Calculated properties

Formula	Symmetry	Functional	Result
Sr3MoO6	R-3, rhombohedral	r2SCAN	strontium electric field gradient (V_zz) -3.18 ×10²¹ V/m²; EFG asymmetry parameter η at the Sr site 0.65; Sr quadrupolar coupling magnitude 23.5 MHz; frequency of the uppermost Sr NQR line 3.77 MHz
Ca3YS4	Pmmm, orthorhombic	r2SCAN	yttrium electric field gradient (V_zz) 1.99 ×10²¹ V/m²; EFG asymmetry parameter η at the Y site 0.05
MgSc2Nb3N6	C2/m, monoclinic	r2SCAN	magnesium electric field gradient (V_zz) 0.47 ×10²¹ V/m²; EFG asymmetry parameter η at the Mg site 0.61; Mg quadrupolar coupling magnitude 2.25 MHz; frequency of the uppermost Mg NQR line 0.636 MHz; scandium electric field gradient (V_zz) -0.61 ×10²¹ V/m²; EFG asymmetry parameter η at the Sc site 0.08
CaWSbO6	C2/c, monoclinic	r2SCAN+U	antimony electric field gradient (V_zz) -8.55 ×10²¹ V/m²; EFG asymmetry parameter η at the Sb site 0.75; Sb quadrupolar coupling magnitude 112 MHz; frequency of the uppermost Sb NQR line 31.0 MHz